Nb3TiN4 [P-6m2], C substituting for N (next to 6 Nb), 25% C
functional: DFT-PBE
lattice parameter a: 2.973 Å
c: 11.31 Å
⟨dNN⟩ (dopant site, 6-fold coordination): 2.232 Å
ΔV/V (per-atom volumes): 1.480 %

Hg6SSe2Te3 [P3m1, #156]
functional: DFT (r2SCAN)
lattice parameter a: 4.488 Å
c: 21.99 Å

Zn2Pt [Fm-3m, #225], nickel on the platinum site (Ni(Pt)), substitution level 1/8
functional: DFT-PBE
lattice parameter a: 5.945 Å
⟨dNN⟩ (dopant site, 8-fold coordination): 2.486 Å
ΔV/V (per-atom volumes): -1.669 %

MoVN2 [P-6m2, #187]
functional: DFT-PBEsol
lattice parameter a: 2.779 Å
c: 10.90 Å
ρ_calc: 7.968 g/cm3
mean NN distance: 2.087 Å
shortest interatomic distance d_min: 2.047 Å